At the DFT-PBEsol level, the cubic CaNaP (110) surface (F-43m, #216) (thickness t = 19.0 Å) shows a VBM depth below vacuum of 3.87 eV.

At the HISS+SOC level, the trigonal Ba$_2$O$_2$SeTeZn$_2$ (11-20) surface (P3m1, #156) (thickness t = 8.4 Å) shows a VBM depth below vacuum of 4.83 eV.

At the MS1 level, the orthorhombic BiFrPb (010) surface (Imm2, #44) (thickness t = 10.8 Å) shows a VBM depth below vacuum of 3.32 eV.

According to DFT-PBEsol, the (110) surface of Ga2NP (Pmc21) (6.1 Å film) has a VBM depth below vacuum of 5.58 eV.

According to r²SCAN+rVV10, the (010) surface of Tl2ZrSe3 (P21/m) (4.0 Å film) has a VBM depth below vacuum of 5.74 eV.

At the BLYP level, the (010) surface of MgCdTe2 (Cm) (6.9 Å film) shows a VBM depth below vacuum of 5.09 eV.

According to rev-vdW-DF2, an atomically thin sheet of trigonal P (P-3m1, #164) (1-layer) has a VBM depth below vacuum of 6.36 eV.

At the DFT (LDA) level, an atomically thin sheet of monoclinic I$_4$LiY (P2/m, #10) (2-layer stack) shows a VBM depth below vacuum of 6.38 eV.

According to DFT-r2SCAN, the orthorhombic Al$_3$As$_4$Ga$_2$Sb (010) surface (Imm2, #44) (thickness t = 8.2 Å) has a VBM depth below vacuum of 5.09 eV.

Experiment gives OSn (P4/nmm) an ionisation energy of 4.65 eV (film, p-type, measured in air, photoelectron spectroscopy in air). According to EV93, an atomically thin sheet of orthorhombic OSn (Pca2$_1$, #29) (2-layer stack) has a VBM depth below vacuum of 4.69 eV.

According to DFT-HSE06, the monoclinic CuSbSe$_3$Sn (010) surface (P2$_1$/m, #11) (thickness t = 4.0 Å) has a VBM depth below vacuum of 5.44 eV.

At the DFT-r2SCAN level, a neutral Mo vacancy in a sheet of WMoS4 (24-atom cell) shows a VBM depth below vacuum of 5.95 eV.

According to optB88-vdW, an atomically thin sheet of orthorhombic CaS$_5$Sn$_2$ (Pmmn, #59) (2-layer stack) has a VBM depth below vacuum of 6.58 eV.

At the DFT-HSE06 level, the (010) surface of AgCuSnTe3 (P21/m) (4.3 Å film) (remark: doubtful: this k-mesh is coarse for a metal) shows a VBM depth below vacuum of 4.82 eV.

According to DFT-r2SCAN, the (010) surface of ScCoP (Pnma) (3.7 Å film) has a VBM depth below vacuum of 3.35 eV.

At the SCAN level, the monoclinic AsBa$_2$HgSb (100) surface (P2$_1$/m, #11) (thickness t = 15.3 Å) shows a VBM depth below vacuum of 2.99 eV.

According to r²SCAN+D3(BJ)-ATM, the CdGeO$_3$ perovskite (001) surface (thickness t = 10.5 Å) has a VBM depth below vacuum of 6.86 eV.

At the DFT (LDA) level, the monoclinic GeSi$_2$Sn$_2$ (110) surface (C2/m, #12) (8.2 Å slab, dangling bonds saturated with H) shows a VBM depth below vacuum of 4.78 eV.

According to DFT (LDA), the β-Be$_3$N$_2$ (10-10) surface (thickness t = 9.8 Å) has a VBM depth below vacuum of 4.96 eV.

At the DFT (LDA) level, the orthorhombic Ag$_2$S$_2$SeSn (100) surface (Cmc2$_1$, #36) (thickness t = 6.1 Å) shows a VBM depth below vacuum of 5.94 eV.

At the DFT-r2SCAN level, the monoclinic As$_2$AuIn (010) surface (C2/m, #12) (thickness t = 3.7 Å) shows a VBM depth below vacuum of 4.64 eV.

At the DFT-HSE06 level, the monoclinic Ga$_4$Se$_3$Te$_3$ (010) surface (Cm, #8) (thickness t = 4.0 Å) shows a VBM depth below vacuum of 5.96 eV.

According to HISS+SOC, the trigonal AlAs$_3$Ga$_3$P (11-20) surface (P3m1, #156) (thickness t = 5.9 Å) has a VBM depth below vacuum of 6.11 eV.

At the BEEF-vdW level, the tetragonal BaGeLi$_2$O$_4$ (100) surface (I-42m, #121) (thickness t = 5.4 Å) shows a VBM depth below vacuum of 5.71 eV.